Cd3TeSe2 (Fdd2), (100) surface, ending in Cd over CdTeSe2
functional: r2SCAN+rVV10
direction-averaged surface stress (tensile positive): 0.3 N/m

B1 YTe, (111) surface plane, outermost layer half a layer of Te, subsurface Y
functional: r2SCAN+rVV10
direction-averaged surface stress (tensile positive): 1.5 N/m

1T-VSe2 (P-3m1), (01-13) surface, ending in Se over V
functional: r2SCAN+rVV10
direction-averaged surface stress (tensile positive): 0.5 N/m

AgCuAl2Se4 (I-42m), (102) surface, ending in Se over AgCuAl2Se2
functional: DFT (r2SCAN)
direction-averaged surface stress (tensile positive): 0.6 N/m